Na2ReO3 in P63/mcm by HSE06 → theoretical lowest direct bandgap 2.91 eV, theoretical Eg (with SOC) 2.83 eV
SrTiSi2O7 in P21/c by HSE06 → theoretical lowest direct bandgap 4.92 eV
CuZn2InSe4 in I-42m by HSE06 → theoretical lowest direct bandgap 1.44 eV, theoretical Eg (with SOC) 1.34 eV
orthorhombic In2W3O12 by HSE06 → theoretical lowest direct bandgap 6.25 eV, mass per unit volume 4.98 g/cm³, decomposition energy (negative if stable) -36 meV per atom
MgHgS2 in I-42d by HSE06 → theoretical lowest direct bandgap 2.26 eV, theoretical Eg (with SOC) 2.25 eV
LaMoO4 in C2/c by HSE06 → theoretical lowest direct bandgap 1.42 eV, mass per unit volume 6.05 g/cm³, decomposition energy (negative if stable) 19 meV per atom
MgZnSeS in P3m1 by HSE06 → theoretical lowest direct bandgap 3.09 eV
Sr10O(PO4)6 in P3 by HSE06 → theoretical lowest direct bandgap 4.29 eV, mass per unit volume 4.01 g/cm³, decomposition energy (negative if stable) -5 meV per atom
KNa2CrO4 in I-42m by r2SCAN+U → theoretical lowest direct bandgap 0.70 eV
CuPtS2 in C2/m by HSE06 → theoretical lowest direct bandgap 0.66 eV, theoretical Eg (with SOC) 0.53 eV
CdGa2SnAs4 in I-42m by r2SCAN → theoretical lowest direct bandgap 0.22 eV
CsTbW2O8 in C2/c by HSE06 (remark: 4f levels left out) → theoretical lowest direct bandgap 4.97 eV, theoretical Eg (with SOC) 4.92 eV